Relaxed structures from a DFT study of interstitial O at the C core of the Frank partial of vacancy type in SiC (P63mc)

They can include metastable forms and reference structures, such as a clean host or a free molecule. Learned potentials proposed many of the starting structures, and made any amorphous part.

The defect in the dipole's cell (C360OSi360, charge +2), relaxed in r2SCAN:
721
Lattice="15.9459 -19.0004 0.0069 16.0182 19.0004 0.1043 0 0 12.3107" pbc="T T T"
Si 17.688 -13.534 0.032
C 17.707 -11.62 0.043
C 12.38 -11.393 0.016
Si 15.934 -10.963 0.033
C 15.938 -9.07 0.042
Si 14.184 -8.374 0.033
C 14.209 -6.497 0.044
Si 10.697 -5.627 0.026
C 10.76 -3.768 0.043
Si 3.509 0.341 0.027
C 3.546 2.271 0.027
C 5.347 4.923 0.048
Si 21.256 -10.86 0.056
C 21.254 -8.979 0.061
Si 19.474 -8.42 0.057
Si 24.8 -8.034 0.066
C 19.488 -6.537 0.068
Si 15.995 -5.931 0.058
Si 21.243 -5.856 0.074
C 16.047 -4.061 0.076
C 21.261 -3.993 0.088
Si 12.592 -3.368 0.062
Si 17.81 -3.435 0.089
C 17.886 -1.563 0.115
C 12.74 -1.54 0.091
Si 11.044 -0.916 0.088
Si 16.149 -0.938 0.102
Si 21.365 -0.91 0.136
C 11.043 0.879 0.098
C 16.117 0.928 0.119
Si 9.242 0.992 0.149
Si 14.379 1.543 0.094
C 8.953 2.833 0.078
Si 5.341 2.988 0.051
C 14.277 3.402 0.09
C 19.482 3.423 0.131
Si 10.716 3.736 0.078
Si 21.238 3.988 0.138
Si 16.021 4.054 0.106
C 10.671 5.592 0.076
Si 7.098 5.761 0.058
C 21.265 5.849 0.111
C 15.998 5.928 0.099
Si 12.447 6.371 0.085
Si 17.761 6.57 0.106
C 7.119 7.663 0.059
C 12.462 8.248 0.082
C 17.763 8.465 0.099
Si 10.655 8.682 0.071
Si 21.315 8.943 0.101
Si 15.986 9.078 0.091
C 10.663 10.563 0.065
C 15.975 10.984 0.083
Si 19.538 1.553 0.186
C 21.272 0.918 0.281
C 8.067 -3.428 1.439
C 25.255 0.463 1.361
C 16.752 -16.738 1.543
C 13.219 -14.038 1.537
C 9.725 -11.109 1.542
C 7.947 -8.405 1.538
C 6.183 -5.684 1.526
Si 8.006 -5.292 1.506
C 2.639 -2.88 1.515
Si 4.467 -2.27 1.521
Si 24.231 -1.102 1.543
Si 0.747 0.339 1.519
Si 27.175 0.531 1.51
C 18.592 -14.17 1.573
Si 15.014 -13.481 1.554
Si 20.368 -13.452 1.579
C 15.035 -11.566 1.568
C 20.385 -11.544 1.59
Si 18.593 -10.969 1.584
Si 13.281 -10.829 1.558
C 18.596 -9.078 1.592
C 13.271 -8.939 1.567
C 23.925 -8.739 1.604
Si 16.83 -8.449 1.585
Si 22.12 -8.291 1.603
Si 11.524 -8.171 1.558
C 16.852 -6.563 1.597
C 22.123 -6.426 1.611
C 11.541 -6.29 1.57
Si 18.618 -5.929 1.608
Si 13.36 -5.849 1.585
Si 23.871 -5.704 1.604
C 18.658 -4.059 1.625
C 13.424 -4 1.606
C 23.85 -3.885 1.601
Si 15.208 -3.425 1.618
Si 20.407 -3.399 1.632
Si 9.875 -3.074 1.568
Si 25.502 -2.973 1.601
C 29.111 -2.932 1.594
C 15.307 -1.56 1.64
C 10.049 -1.234 1.637
Si 13.59 -0.929 1.629
C 4.427 -0.31 1.574
C 30.871 -0.301 1.6
C 13.576 0.915 1.637
Si 11.845 1.497 1.623
C 6.284 2.419 1.598
C 27.351 2.519 1.594
Si 2.619 2.913 1.556
Si 29.168 3.028 1.619
Si 8.009 3.333 1.606
C 11.665 3.308 1.616
C 16.884 3.438 1.648
Si 23.865 3.796 1.588
Si 13.403 3.987 1.628
C 8.012 5.228 1.603
C 23.922 5.642 1.607
C 13.36 5.836 1.626
C 18.63 5.932 1.648
Si 25.743 5.994 1.627
Si 9.765 6.102 1.611
Si 15.117 6.536 1.635
Si 20.405 6.505 1.648
C 9.791 7.982 1.61
Si 7.978 8.387 1.598
C 15.118 8.422 1.63
C 20.411 8.389 1.641
Si 23.988 8.704 1.637
Si 13.325 8.941 1.62
Si 18.651 9.079 1.637
C 13.319 10.841 1.612
C 18.644 10.983 1.631
Si 11.511 11.301 1.604
Si 22.205 11.401 1.636
Si 16.859 11.638 1.621
C 11.499 13.215 1.599
C 16.851 13.564 1.614
Si 13.219 14.09 1.599
Si 18.647 14.187 1.622
Si 14.966 16.76 1.601
C 20.5 -1.54 1.666
Si 18.744 -0.935 1.66
C 8.847 -0.192 1.672
C 18.694 0.929 1.709
Si 16.959 1.562 1.665
C 22.08 3.36 1.682
Si 18.632 4.055 1.664
C 7.498 -0.725 1.861
Si 22.161 1.515 1.862
Si 6.117 0.506 2.006
Si 7.239 -2.528 2.849
Si 24.47 1.274 2.845
C 5.387 -2.954 3.042
C 14.019 -16.688 3.054
Si 15.842 -16.084 3.078
C 15.895 -14.161 3.093
Si 17.687 -13.529 3.109
Si 12.369 -13.301 3.076
C 17.707 -11.616 3.12
C 12.377 -11.388 3.094
Si 15.933 -10.961 3.111
Si 21.253 -10.853 3.135
Si 10.632 -10.583 3.083
C 15.937 -9.069 3.12
C 21.252 -8.975 3.139
C 10.603 -8.692 3.091
Si 14.184 -8.373 3.11
Si 19.472 -8.417 3.135
Si 24.799 -8.033 3.144
Si 8.855 -7.87 3.077
C 14.211 -6.497 3.122
C 19.487 -6.534 3.146
C 24.804 -6.164 3.143
C 8.85 -5.964 3.074
Si 15.996 -5.931 3.136
Si 10.683 -5.596 3.105
Si 26.525 -5.265 3.143
Si 5.334 -4.934 3.057
C 10.738 -3.726 3.128
Si 12.584 -3.355 3.143
Si 22.998 -3.311 3.138
C 26.497 -3.337 3.139
Si 28.156 -2.332 3.126
C 23.16 -1.415 3.112
C 1.667 -0.307 3.068
C 28.048 -0.27 3.075
Si 3.471 0.339 3.095
Si 29.936 0.36 3.128
C 3.546 2.284 3.101
C 8.959 2.855 3.146
Si 5.327 3.072 3.111
C 24.684 3.091 3.108
Si 26.53 3.321 3.139
C 5.336 4.973 3.119
Si 7.098 5.784 3.134
C 7.118 7.677 3.137
Si 10.656 8.687 3.149
C 10.663 10.565 3.143
C 14.152 13.497 3.141
Si 15.932 14.193 3.149
C 15.906 16.124 3.145
Si 21.242 -5.856 3.152
C 16.049 -4.062 3.154
C 21.261 -3.992 3.165
Si 17.812 -3.435 3.167
C 17.894 -1.564 3.193
C 12.748 -1.529 3.172
Si 11.061 -0.887 3.16
Si 16.162 -0.937 3.181
Si 21.364 -0.91 3.214
C 11.072 0.905 3.165
C 16.136 0.927 3.199
Si 9.268 1.021 3.158
Si 14.409 1.547 3.174
C 14.286 3.406 3.17
C 19.48 3.422 3.209
Si 10.729 3.748 3.154
Si 21.237 3.988 3.216
Si 16.027 4.057 3.184
C 26.59 5.242 3.163
C 10.675 5.601 3.153
C 21.264 5.849 3.188
C 16.001 5.93 3.177
Si 23.064 6.321 3.156
Si 12.452 6.376 3.162
Si 17.763 6.572 3.183
C 23.068 8.196 3.171
C 12.463 8.252 3.159
C 17.763 8.467 3.175
Si 21.316 8.951 3.177
Si 15.987 9.081 3.168
C 21.306 10.848 3.176
C 15.976 10.986 3.16
Si 14.174 11.555 3.15
Si 19.544 11.593 3.168
C 19.547 13.526 3.162
Si 17.724 16.765 3.158
Si 19.534 1.552 3.264
C 21.268 0.918 3.359
C 25.255 0.463 4.439
Si 6.094 0.616 4.374
C 16.749 -16.736 4.619
C 13.219 -14.037 4.614
Si 15.014 -13.48 4.632
C 15.035 -11.565 4.646
C 9.723 -11.107 4.618
Si 13.28 -10.828 4.635
C 13.269 -8.937 4.644
C 7.945 -8.397 4.61
Si 11.523 -8.166 4.63
C 11.539 -6.285 4.638
C 6.181 -5.66 4.604
Si 7.984 -5.215 4.592
C 8.011 -3.246 4.586
C 2.652 -2.877 4.593
Si 4.483 -2.265 4.597
Si 24.231 -1.102 4.621
Si 0.739 0.34 4.599
Si 27.174 0.531 4.587
Si 2.614 2.918 4.635
C 18.591 -14.166 4.651
Si 20.365 -13.444 4.669
C 20.384 -11.539 4.673
Si 18.592 -10.967 4.664
C 18.595 -9.076 4.67
C 23.925 -8.737 4.683
Si 16.83 -8.448 4.663
Si 22.119 -8.29 4.682
C 16.853 -6.562 4.675
C 22.123 -6.426 4.689
Si 18.619 -5.929 4.687
Si 13.36 -5.848 4.659
Si 23.871 -5.703 4.683
C 18.658 -4.058 4.704
C 13.424 -3.998 4.679
C 23.85 -3.885 4.679
Si 15.21 -3.424 4.694
Si 20.407 -3.399 4.711
Si 9.854 -3.014 4.66
Si 25.502 -2.973 4.679
C 29.111 -2.932 4.672
C 15.318 -1.561 4.716
C 20.5 -1.54 4.746
C 10.046 -1.166 4.724
Si 13.606 -0.925 4.705
Si 18.744 -0.935 4.741
C 4.42 -0.304 4.652
C 30.867 -0.301 4.678
C 8.893 -0.073 4.673
C 13.6 0.918 4.709
Si 11.879 1.511 4.689
C 6.258 2.509 4.665
C 27.351 2.52 4.672
Si 29.168 3.029 4.697
C 11.673 3.319 4.695
Si 8.015 3.356 4.675
C 16.884 3.438 4.73
Si 23.865 3.796 4.665
Si 13.41 3.992 4.708
Si 18.632 4.055 4.743
C 8.013 5.242 4.678
C 23.922 5.642 4.683
C 13.364 5.84 4.704
C 18.63 5.932 4.726
Si 25.743 5.995 4.703
Si 9.769 6.109 4.689
Si 15.12 6.538 4.713
Si 20.405 6.505 4.724
C 9.792 7.986 4.688
Si 7.977 8.391 4.679
C 15.119 8.424 4.707
C 20.41 8.39 4.715
Si 23.988 8.709 4.71
Si 13.326 8.943 4.698
Si 18.65 9.079 4.712
C 13.319 10.842 4.689
C 18.644 10.984 4.705
Si 11.511 11.301 4.682
Si 22.209 11.412 4.71
Si 16.859 11.639 4.698
C 11.499 13.215 4.676
C 16.853 13.566 4.691
Si 13.219 14.09 4.676
Si 18.649 14.189 4.697
Si 14.966 16.76 4.678
C 18.693 0.929 4.792
Si 16.958 1.562 4.751
C 22.08 3.36 4.76
Si 22.16 1.515 4.939
C 7.611 -0.149 5.317
Si 24.47 1.274 5.922
C 14.02 -16.688 6.132
Si 8.856 -7.876 6.144
C 8.851 -5.963 6.135
Si 5.318 -4.957 6.14
C 1.672 -0.306 6.139
Si 15.843 -16.084 6.157
C 15.895 -14.161 6.172
Si 17.688 -13.531 6.19
Si 12.369 -13.301 6.154
C 17.708 -11.617 6.2
C 12.377 -11.388 6.171
Si 15.933 -10.961 6.189
Si 21.254 -10.856 6.217
Si 10.632 -10.584 6.159
C 15.937 -9.069 6.197
C 21.253 -8.976 6.219
C 10.604 -8.691 6.164
Si 14.184 -8.373 6.187
Si 19.473 -8.418 6.214
Si 24.799 -8.033 6.223
C 14.21 -6.496 6.197
C 19.487 -6.535 6.224
C 24.804 -6.164 6.221
Si 15.995 -5.931 6.214
Si 21.242 -5.856 6.23
Si 10.689 -5.6 6.17
Si 26.525 -5.265 6.221
C 16.048 -4.061 6.233
C 21.261 -3.992 6.244
C 10.737 -3.735 6.188
Si 12.588 -3.357 6.215
Si 17.811 -3.435 6.246
Si 22.998 -3.311 6.216
C 26.497 -3.337 6.217
C 5.361 -2.982 6.153
Si 7.194 -2.6 6.219
Si 28.156 -2.332 6.204
C 12.763 -1.533 6.237
C 23.161 -1.415 6.19
Si 11.083 -0.887 6.239
C 28.048 -0.27 6.154
Si 3.481 0.345 6.162
Si 29.936 0.359 6.207
C 11.14 0.909 6.232
C 3.536 2.281 6.172
C 8.979 2.888 6.22
Si 5.317 3.046 6.193
C 24.684 3.091 6.185
Si 26.53 3.321 6.217
Si 10.742 3.764 6.235
C 5.335 4.959 6.203
C 26.59 5.242 6.24
C 10.68 5.608 6.231
Si 7.094 5.777 6.217
Si 23.064 6.321 6.231
Si 12.454 6.379 6.241
C 7.118 7.673 6.217
C 23.069 8.196 6.244
C 12.464 8.253 6.237
Si 10.656 8.686 6.228
Si 21.315 8.947 6.249
Si 15.987 9.08 6.246
C 10.663 10.565 6.222
C 21.304 10.845 6.246
C 15.975 10.985 6.237
Si 14.174 11.554 6.228
Si 19.539 11.586 6.245
C 14.152 13.496 6.219
C 19.538 13.517 6.242
Si 15.931 14.193 6.226
C 15.907 16.123 6.221
Si 17.724 16.767 6.234
C 17.89 -1.563 6.275
Si 16.155 -0.937 6.265
Si 21.364 -0.91 6.293
C 16.123 0.928 6.287
Si 9.382 1.115 6.272
Si 14.39 1.546 6.268
Si 19.535 1.552 6.344
C 14.279 3.404 6.255
C 19.481 3.423 6.287
Si 21.238 3.988 6.293
Si 16.023 4.055 6.266
C 21.265 5.849 6.265
C 15.999 5.929 6.256
Si 17.762 6.571 6.261
C 17.763 8.466 6.252
C 21.27 0.918 6.437
C 7.497 -0.557 6.735
C 25.255 0.463 7.517
C 8.841 -0.172 7.574
C 16.752 -16.739 7.698
C 18.593 -14.173 7.731
C 13.219 -14.038 7.692
Si 15.014 -13.482 7.71
C 15.035 -11.566 7.724
C 9.725 -11.11 7.694
Si 18.594 -10.972 7.743
Si 13.281 -10.829 7.713
C 18.597 -9.08 7.748
C 13.271 -8.939 7.721
C 7.947 -8.406 7.682
Si 16.831 -8.45 7.741
Si 11.524 -8.171 7.706
C 11.539 -6.289 7.71
Si 13.36 -5.849 7.735
C 6.179 -5.696 7.681
Si 8.004 -5.333 7.688
C 8.042 -3.406 7.713
Si 9.885 -3.068 7.731
C 2.636 -2.888 7.678
C 29.111 -2.933 7.749
Si 4.449 -2.279 7.675
C 10.028 -1.236 7.725
Si 24.231 -1.102 7.699
C 4.404 -0.32 7.682
Si 0.746 0.338 7.675
Si 6.133 0.44 7.712
Si 27.175 0.531 7.665
C 6.259 2.391 7.686
C 27.351 2.519 7.75
Si 2.618 2.91 7.712
Si 23.865 3.796 7.742
Si 20.371 -13.462 7.751
C 20.387 -11.551 7.756
C 23.925 -8.741 7.761
Si 22.12 -8.291 7.76
C 16.853 -6.564 7.752
C 22.124 -6.427 7.767
Si 18.619 -5.93 7.764
Si 23.871 -5.704 7.761
C 18.658 -4.059 7.781
C 13.422 -3.999 7.754
C 23.85 -3.885 7.757
Si 15.207 -3.424 7.772
Si 20.407 -3.399 7.789
Si 25.502 -2.973 7.757
C 15.302 -1.56 7.799
C 20.5 -1.54 7.824
Si 13.583 -0.93 7.793
Si 18.744 -0.934 7.82
C 30.871 -0.302 7.756
C 13.561 0.914 7.812
Si 11.822 1.492 7.817
Si 16.958 1.562 7.831
Si 29.169 3.028 7.775
Si 7.994 3.318 7.756
C 11.657 3.305 7.787
C 16.884 3.438 7.808
C 22.08 3.36 7.837
Si 13.398 3.984 7.793
Si 18.632 4.055 7.821
C 8.007 5.219 7.755
C 23.922 5.642 7.76
C 13.357 5.834 7.784
C 18.63 5.932 7.804
Si 25.743 5.993 7.78
Si 9.763 6.098 7.769
Si 15.116 6.535 7.792
Si 20.405 6.504 7.801
C 9.791 7.979 7.766
Si 7.977 8.385 7.758
C 15.117 8.421 7.785
C 20.411 8.388 7.791
Si 23.989 8.701 7.784
Si 13.324 8.941 7.777
Si 18.649 9.074 7.79
C 13.319 10.841 7.768
C 18.642 10.978 7.783
Si 11.511 11.3 7.761
Si 22.202 11.383 7.787
Si 16.856 11.635 7.777
C 11.5 13.215 7.754
C 16.848 13.561 7.77
Si 13.219 14.089 7.754
Si 18.639 14.181 7.776
Si 14.966 16.759 7.756
C 18.693 0.929 7.87
Si 22.161 1.515 8.017
Si 24.47 1.274 9
C 14.021 -16.689 9.21
Si 15.845 -16.086 9.235
C 15.895 -14.163 9.249
Si 12.37 -13.303 9.231
C 12.379 -11.392 9.248
Si 10.636 -10.592 9.237
C 10.611 -8.704 9.242
Si 8.864 -7.91 9.226
C 8.867 -6.023 9.223
Si 5.312 -5.023 9.226
C 5.358 -2.988 9.229
C 1.679 -0.313 9.219
C 28.05 -0.27 9.231
O 6.683 0.122 9.209
Si 3.489 0.334 9.246
Si 17.688 -13.535 9.267
C 17.707 -11.621 9.277
Si 15.934 -10.963 9.267
Si 21.257 -10.862 9.294
C 15.938 -9.071 9.275
C 21.255 -8.981 9.296
Si 14.185 -8.375 9.264
Si 19.475 -8.421 9.291
Si 24.8 -8.035 9.3
C 14.211 -6.498 9.274
C 19.488 -6.537 9.302
C 24.805 -6.165 9.299
Si 15.996 -5.932 9.291
Si 21.243 -5.857 9.308
Si 10.694 -5.623 9.251
Si 26.525 -5.266 9.299
C 16.048 -4.062 9.309
C 21.261 -3.993 9.321
C 10.748 -3.757 9.268
Si 12.586 -3.364 9.294
Si 17.811 -3.435 9.323
Si 22.998 -3.311 9.294
C 26.497 -3.337 9.295
Si 7.19 -2.953 9.279
Si 28.157 -2.332 9.282
C 12.708 -1.533 9.318
C 23.161 -1.415 9.267
Si 10.997 -0.918 9.314
Si 16.153 -0.937 9.341
Si 29.939 0.359 9.285
Si 9.064 0.88 9.291
C 10.932 0.87 9.318
Si 14.387 1.543 9.345
C 3.545 2.264 9.253
C 8.905 2.786 9.293
Si 5.342 2.976 9.273
C 24.684 3.092 9.263
Si 26.53 3.32 9.294
C 14.28 3.402 9.331
Si 10.69 3.718 9.313
Si 16.022 4.055 9.343
C 5.352 4.911 9.279
C 26.59 5.241 9.318
C 10.66 5.582 9.309
Si 7.101 5.757 9.296
C 21.264 5.849 9.343
C 15.998 5.928 9.334
Si 23.064 6.319 9.309
Si 12.442 6.366 9.319
Si 17.761 6.57 9.34
C 7.119 7.66 9.295
C 12.46 8.245 9.314
C 23.07 8.193 9.322
C 17.763 8.464 9.331
Si 10.654 8.681 9.306
Si 21.315 8.939 9.33
Si 15.986 9.077 9.324
C 10.663 10.562 9.299
C 21.302 10.834 9.328
C 15.975 10.983 9.316
Si 14.173 11.553 9.307
Si 19.534 11.572 9.325
C 14.151 13.495 9.297
C 19.528 13.507 9.321
Si 15.929 14.191 9.306
C 15.903 16.121 9.3
Si 17.718 16.76 9.318
C 17.888 -1.563 9.351
Si 21.365 -0.91 9.37
C 16.122 0.928 9.363
Si 19.536 1.553 9.421
C 19.482 3.423 9.365
Si 21.238 3.988 9.371
C 21.271 0.919 9.515
C 25.256 0.463 10.594
Si 27.175 0.53 10.743
C 16.756 -16.741 10.776
C 18.595 -14.177 10.806
C 13.219 -14.039 10.769
Si 15.014 -13.483 10.787
Si 20.377 -13.477 10.823
C 15.035 -11.567 10.801
C 20.389 -11.561 10.827
C 9.726 -11.112 10.773
Si 18.596 -10.976 10.818
Si 13.282 -10.831 10.791
C 18.598 -9.082 10.826
C 13.273 -8.941 10.799
C 23.926 -8.742 10.838
Si 16.831 -8.451 10.818
C 7.947 -8.418 10.766
Si 22.121 -8.292 10.836
Si 11.527 -8.177 10.786
C 16.853 -6.564 10.83
C 22.124 -6.428 10.844
C 11.545 -6.297 10.793
Si 13.362 -5.852 10.813
Si 18.619 -5.93 10.841
C 6.181 -5.71 10.766
Si 23.871 -5.704 10.838
Si 8.017 -5.371 10.773
C 13.426 -4.002 10.831
C 23.85 -3.885 10.834
C 8.069 -3.496 10.771
Si 15.207 -3.425 10.848
Si 9.886 -3.109 10.819
Si 25.503 -2.973 10.834
C 2.635 -2.891 10.752
C 29.11 -2.932 10.827
Si 4.456 -2.284 10.788
Si 24.232 -1.102 10.776
C 4.411 -0.329 10.799
C 30.875 -0.302 10.834
Si 0.754 0.337 10.757
Si 6.162 0.378 10.756
Si 11.78 1.475 10.848
C 6.269 2.352 10.846
C 27.351 2.519 10.827
Si 2.624 2.906 10.793
Si 7.996 3.288 10.84
C 11.645 3.293 10.848
Si 23.865 3.796 10.82
C 8.011 5.201 10.836
C 23.922 5.642 10.839
Si 9.76 6.091 10.846
C 9.79 7.975 10.843
Si 7.978 8.382 10.834
C 13.319 10.839 10.845
Si 11.511 11.299 10.838
C 11.499 13.214 10.832
C 16.847 13.56 10.848
Si 13.218 14.089 10.832
Si 14.965 16.759 10.835
C 18.657 -4.059 10.858
Si 20.407 -3.399 10.866
C 15.294 -1.559 10.869
C 20.5 -1.54 10.901
C 10.012 -1.273 10.88
Si 13.57 -0.931 10.858
Si 18.743 -0.934 10.896
C 13.535 0.912 10.863
C 18.694 0.929 10.946
Si 16.959 1.562 10.904
Si 29.169 3.028 10.852
C 16.885 3.437 10.884
C 22.08 3.36 10.915
Si 13.388 3.978 10.862
Si 18.632 4.055 10.898
C 13.353 5.829 10.859
C 18.63 5.931 10.882
Si 25.743 5.992 10.859
Si 15.113 6.532 10.868
Si 20.405 6.503 10.88
C 15.116 8.42 10.863
C 20.411 8.387 10.872
Si 23.988 8.695 10.866
Si 13.323 8.939 10.853
Si 18.65 9.074 10.87
C 18.642 10.978 10.865
Si 22.201 11.376 10.873
Si 16.857 11.634 10.855
Si 18.64 14.18 10.863
C 8.772 -0.285 10.995
Si 22.163 1.516 11.094
C 7.466 -0.81 11.421
Si 24.471 1.274 12.077
Si 7.237 -2.537 12.205
C 14.021 -16.689 12.287
Si 15.845 -16.085 12.311
C 15.895 -14.163 12.326
Si 12.37 -13.303 12.309
Si 10.636 -10.592 12.316
C 10.613 -8.705 12.323
Si 8.864 -7.91 12.31
C 8.873 -6.03 12.308
Si 5.33 -4.949 12.304
C 5.378 -2.982 12.296
C 23.161 -1.415 12.344
C 1.686 -0.309 12.303
C 28.05 -0.27 12.308
C 24.684 3.092 12.341
C 24.804 -6.165 12.376
Si 26.525 -5.265 12.377
Si 22.998 -3.311 12.371
C 26.497 -3.337 12.373
Si 28.156 -2.332 12.359
Si 29.938 0.359 12.361
Si 26.529 3.32 12.372
C 26.59 5.241 12.396
Si 23.064 6.32 12.39
C 23.07 8.193 12.405
C 21.303 10.835 12.411
Si 14.174 11.553 12.384
Si 19.541 11.587 12.403
C 14.151 13.495 12.374
C 19.543 13.516 12.397
Si 15.93 14.192 12.384
C 15.903 16.123 12.377
Si 17.72 16.764 12.395
